Simulation summary

r2SCAN molecular dynamics run on (111)-oriented aluminum with 7.3 × 10¹⁴ fluorine atoms/cm² added to its bare surface, recoil ejection of AlF from the surface, COM kick to AlF along the outward normal, E_recoil = 9.413 eV, 3 Al-F bonds to slab, group's Al at depth 1.58 Å from topmost atom, A_cell = 0.83 nm², T = 0 K, one run finished: sum of the sphere-projected local magnetic moments on the AlF at 129.48 fs = 0.00 Bohr magnetons
r2SCAN+rVV10 on r2SCAN geometries run on reconstructed clean monoclinic HfO2(001) in which each replaced O then gave way to 2 Br, at 2.8 per nm², recoil ejection of HfBr2 from the surface, outward normal recoil on the HfBr2 moiety as a whole, bridging ligands shared with neighbours included, surface coordination 3 Hf-O/2 Br-Hf, Hf 2.47 Å down from the highest atom, 1.06 nm² surface cell, 0 K (remark: not checked against measurements) finished: unrelaxed binding energy of HfBr2 (cost of removal as a neutral unit, all atoms fixed) = 15.40 eV
PBEsol on HSE06 geometries run on wurtzite GaN in P63mc, As on N's site next to interstitial F, charge 0, spin 1/2, about Cs symmetry, nucleus: Ga with 3 N at 1.90 to 1.92 Å and 1 As at 2.31 Å, 2.31 Å from the atom with the most spin (remark: this charge is never the stable one) finished: ⁶⁹Ga quadrupole coupling constant = 35.7 MHz, net unpaired spin inside the atomic Voronoi polyhedron = 0.114 electrons
r²SCAN run on amorphous In-Ga-Zn-O (In:Ga:Zn = 3:1:2), O atom (bonded to 3 In and 1 Ga; 3.83 Å from the defect) at an O vacancy holding two H (charge +2; as one H on metal and a hydroxyl; the missing O was bonded to 1 In and 2 Zn; nearest metals Zn at 1.9 Å, Zn at 2.0 Å, In at 2.1 Å, In at 3.3 Å and Ga at 3.4 Å) (remark: not checked against measurements; a learned potential made the glass; without the cell's charged background, about 0.2 eV higher per unit of positive charge; with the core hole its sign may differ) finished: initial-state contribution to the O 1s binding energy shift from the average over O atoms in the defect-free film = 0.01 eV, initial-state oxygen 1s core-electron binding energy minus that of the same atom without the defect = 0.05 eV
r2SCAN-D4//ωB97X-D3(BJ) run on the gas-phase ligand exchange AlHF2 + SiH4 → AlH2F + SiH3F (remark: not checked against measurements; the saddle lies below the separated products) finished: enthalpy of activation at 298 K (singlet pathway, from separated reactants) = 40.5 kJ mol⁻¹
HSE run on V_O with added H near the a-La2O3/a-SiO2 interface, at a depth of 2.4 Å in amorphous La2O3 from interface 1 (remark: one site in one model; shallow levels aren't counted; the passivant doesn't stay bonded at the defect; includes a wider rearrangement of the stack; its depth differs with its charge) finished: stable charge state at the a-La2O3 VBM = 3 e, defect charge state with the Fermi level at the conduction band edge of amorphous La2O3 = -1 e
HSE run on 4H-SiC, titanium atom occupying a silicon lattice site complexed with a beryllium atom occupying a silicon lattice site, at the h site of Si and the k site of Si, spin moment 1 μB in charge state -1 and 0 μB in charge state -2 (remark: such values missed their lab check) finished: full width at half maximum of the emission band at 0 K for electron capture at charge -1 = 0.53 eV
transition-state theory on HSE06-D3(BJ)//r2SCAN+rVV10 with a CCSD(T) cluster correction run on slab of Si(100)-(2×1) with one NH2 and one H bonded to every dimer, NH2 lining one side of the row and H the other, etch step (*Si)2(*SiH)Si(NH2) + HBr(g) → (*Si)2(*SiH)SiBr + NH3(g) (HBr replacing NH2), A_cell = 1.18 nm² (remark: r2SCAN+rVV10 missed its lab check on barriers; a higher saddle may lie on the way; a lower path may exist; the saddle covers only a later part of the step) finished: base-10 logarithm of the first-order rate constant in s⁻¹ for reaction of the adsorbed reactant at 25 °C = 5.9, base-10 logarithm of the first-order rate constant in s⁻¹ for reaction of the adsorbed reactant at 250 °C = 9.2, base-10 logarithm of the first-order rate constant in s⁻¹ for reaction of the adsorbed reactant at 600 °C = 11.1
rev-vdW-DF2//r2SCAN+rVV10 run on amorphous SiO2 with 4.1 × 10¹⁴ OH groups/cm², reaction O-H* + SiH3(NiPr2) → O-SiH2(NiPr2)* + H2 (first ligand exchange), A_cell = 1.45 nm² (remark: not checked against measurements; one patch of a glass that a learned potential made) finished: adsorption energy prior to reaction (negative values indicate binding) = -1.14 eV
r2SCAN+rVV10//rev-vdW-DF2 run on reaction CoCp2(g) + 2 Si2Cl6(g) + H2(g) → CoSi(s) + 3 SiCl4(g) + 2 CpH(g) (remark: this method missed its lab check, putting depositions too far uphill) finished: electronic energy change of the reaction, ΔE = -1.61 eV, reaction free energy ΔG(T = 200 °C, pi = 1 bar for each gas) = -2.10 eV, reaction free energy ΔG(T = 300 °C, pi = 1 bar for each gas) = -2.21 eV, reaction free energy ΔG(T = 400 °C, pi = 1 bar for each gas) = -2.32 eV
ωB97X-D3(BJ) run on the reactant complex of the gas-phase protolysis Ir(cod)Cp + HCl → Ir(cod)Cl + CpH, singlet; cod: 1,5-cyclooctadiene finished: distance between the H and C atoms that become bonded in the reaction = 2.66 Å, Mayer bond order of the H–C bond formed in the reaction = 0.00
rev-vdW-DF2 run on reaction MoHCp(CO)3* + H* → MoH(CO)3* + CpH* on Mo(110) precovered with 11.4 H per nm², slab cell with a surface area of 1.75 nm² (remark: this method missed its lab check on clean surfaces' barriers; it may split as it lands; the barrier may be far too high, as the path may not begin at the reactant's lowest pose; the path's real top is probably higher; only an estimate, as no saddle converged) finished: barrier height from the separately adsorbed reactants = 4.17 eV
r²SCAN run on anatase TiO2 in I41/amd, N on O's site, net spin 1 μB at charge +6 and 0 μB at charge +5, in a metastable form at charge +6 (remark: it has rearranged away from the named sites; one charge is never the lowest (negative U); an unsure charge correction; one charge would lose its carrier to a band; such values missed their lab check) finished: full width at half maximum of the emission band at 0 K for electron capture at charge +6 = 0.62 eV
HSE06 on r2SCAN geometries run on amorphous In-Ga-Zn-O (In:Ga:Zn = 3:2:1), Ga atom (bonded to 5 O at 1.84 to 2.27 Å), defect-free quenched configuration #4 (remark: such values missed their lab check; a learned potential made the glass) finished: ⁷¹Ga quadrupole coupling constant (C_Q) = 17.1 MHz
r2SCAN with HSE06 band edges run on cubic Sc2O3 in Ia-3, interstitial silicon atom, dopant-favourable growth limit, μ_Si − μ_Si(elemental) = 0 eV (remark: a lower state may be missing; not checked against measurements) finished: formation energy (charge +1, Fermi level at VBM) = 1.25 eV
r²SCAN run on amorphous In-Zn mixed oxide with a molar In-to-Zn ratio of 2:1, Zn atom (bonded to 4 O; 3.73 Å from the defect) at interstitial H (charge +1; as a hydroxyl; nearest metals Zn at 2.4 Å, In at 2.5 Å, Zn at 2.5 Å, In at 2.9 Å and Zn at 3.1 Å) (remark: such values missed their lab check; a learned potential made the glass) finished: ⁶⁷Zn NQCC (C_Q) = 16.5 MHz, EFG asymmetry parameter η = 0.82